orthorhombic Co2Si (space group Pnma), Co randomly substituted for Si, 3.1 per 100 lattice sites, or 9% of the Si sites, begun with parallel moments, atoms at rest, averaged over directions, two spin channels in parallel
functional: r²SCAN + Kubo-Greenwood on PBEsol geometries
remark: the extrapolation to zero broadening is over 20% unsure; may be somewhat high, as the method gives the perfect crystal a resistivity too; spin mixing could raise it; unreliable and perhaps mostly an artifact, as the method gives even the perfect crystal a sizable resistivity; the host has few or slow carriers, so it may be off severalfold; functionals differ widely on it; any ferromagnetism of this host is weak, and may not be real; this functional tends to overestimate metals' moments
residual resistivity: 57.1 μΩ cm
residual resistivity per defect concentration: 18 μΩ cm per % of sites

cubic Al (space group Fm-3m), Zn randomly substituted for Al, 25.0 per 100 lattice sites, atoms at rest, averaged over directions
functional: LDA + Kubo-Greenwood on PBEsol geometries
residual resistivity: 3.3 μΩ cm
residual resistivity per defect concentration: 0.13 μΩ cm per % of sites

cubic Al3Zr (space group Pm-3m), anti-site disordering, long-range order parameter 0.00, where 1 is ordered and 0 random, atoms at rest, averaged over directions
functional: LDA + Kubo-Greenwood on PBEsol geometries
remark: not checked against measurements; the lattice partly rebuilt itself on relaxing; a cell changed shape, which a film might not allow
residual resistivity: 147 μΩ cm

TiSi2 (space group Fddd), randomly placed S atoms on Si sites, 6.2 per 100 lattice sites, or 9% of the Si sites, atoms at rest, averaged over directions
functional: LDA + Kubo-Greenwood on PBEsol geometries
remark: over 15% unsure, as the sampled cells differ; the extrapolation to zero broadening is over 20% unsure
residual resistivity: 40.8 μΩ cm
residual resistivity per defect concentration: 6.6 μΩ cm per % of sites

cubic Cu (space group Fm-3m), Ar randomly substituted for Cu, 2.9 per 100 lattice sites, atoms at rest, averaged over directions
functional: r²SCAN + Kubo-Greenwood on PBEsol geometries
remark: the lattice partly rebuilt itself on relaxing; a cell changed shape, which a film might not allow
residual resistivity: 14.7 μΩ cm
residual resistivity per defect concentration: 5.1 μΩ cm per % of sites

cubic Ta (space group Im-3m), Ge randomly substituted for Ta, 3.0 per 100 lattice sites, atoms at rest, averaged over directions
functional: PBEsol + Kubo-Greenwood
residual resistivity: 16.9 μΩ cm
residual resistivity per defect concentration: 5.6 μΩ cm per % of sites

cubic Nb (space group Im-3m), randomly distributed C interstitials, 6.0 per 100 lattice sites, atoms at rest, averaged over directions
functional: PBEsol + Kubo-Greenwood
remark: not checked against measurements
residual resistivity: 28.2 μΩ cm
residual resistivity per defect concentration: 4.7 μΩ cm per % of sites

cubic CoSi (space group P213), randomly distributed N interstitials, 3.1 per 100 lattice sites, begun with parallel moments, atoms at rest, averaged over directions, two spin channels in parallel
functional: PBEsol + Kubo-Greenwood
remark: not checked against measurements; spin mixing could raise it; unreliable and perhaps mostly an artifact, as the method gives even the perfect crystal a sizable resistivity; the host has few or slow carriers, so it may be off severalfold
residual resistivity: 383 μΩ cm
residual resistivity per defect concentration: 120 μΩ cm per % of sites

orthorhombic NiSi (space group Pnma), Mo randomly substituted for Ni, 3.1 per 100 lattice sites, or 6% of the Ni sites, atoms at rest, averaged over directions
functional: PBEsol + Kubo-Greenwood
remark: a cell changed shape, which a film might not allow
residual resistivity: 76.9 μΩ cm
residual resistivity per defect concentration: 25 μΩ cm per % of sites

Al3Sc (space group Pm-3m), randomly placed Zr atoms on Sc sites, 2.9 per 100 lattice sites, or 12% of the Sc sites, atoms at rest, averaged over directions
functional: PBEsol + Kubo-Greenwood
remark: over 15% unsure, as the sampled cells differ; the extrapolation to zero broadening is over 20% unsure
residual resistivity: 4.4 μΩ cm
residual resistivity per defect concentration: 1.5 μΩ cm per % of sites

cubic RuAl (space group Pm-3m), Si randomly substituted for Al, 11.8 per 100 lattice sites, or 24% of the Al sites, atoms at rest, averaged over directions
functional: r²SCAN + Kubo-Greenwood on PBEsol geometries
residual resistivity: 4.4 μΩ cm
residual resistivity per defect concentration: 0.37 μΩ cm per % of sites

cubic Mo (space group Im-3m), Ga randomly substituted for Mo, 3.0 per 100 lattice sites, atoms at rest, averaged over directions
functional: r²SCAN + Kubo-Greenwood on PBEsol geometries
residual resistivity: 20.0 μΩ cm
residual resistivity per defect concentration: 6.7 μΩ cm per % of sites

cubic Ir (space group Fm-3m), Pt randomly substituted for Ir, 5.8 per 100 lattice sites, atoms at rest, averaged over directions
functional: LDA + Kubo-Greenwood on PBEsol geometries
remark: spin-orbit coupling, which is left out, would probably raise it
residual resistivity: 3.4 μΩ cm
residual resistivity per defect concentration: 0.59 μΩ cm per % of sites

cubic TiN (space group Fm-3m), Ta randomly substituted for Ti, 2.9 per 100 lattice sites, or 6% of the Ti sites, atoms at rest, averaged over directions
functional: PBEsol + Kubo-Greenwood
remark: the extrapolation to zero broadening is over 20% unsure; spin-orbit coupling, which is left out, could raise it
residual resistivity: 1.4 μΩ cm
residual resistivity per defect concentration: 0.49 μΩ cm per % of sites

Al3Ti (space group I4/mmm), antisite disorder, D022 structure, long-range order parameter 0.50, where 1 is ordered and 0 random, begun with parallel moments, atoms at rest, averaged over directions, two spin channels in parallel
functional: PBEsol + Kubo-Greenwood
remark: not checked against measurements; spin mixing could raise it; a cell changed shape, which a film might not allow; relaxed without spin
residual resistivity: 145 μΩ cm

tetragonal LaSi2 (space group I41/amd), anti-site disordering, long-range order parameter 0.74, where 1 is ordered and 0 random, atoms at rest, averaged over directions
functional: PBEsol + Kubo-Greenwood
remark: not checked against measurements; from only two cells; the lattice partly rebuilt itself on relaxing; a cell changed shape, which a film might not allow; not fully relaxed
residual resistivity: 125 μΩ cm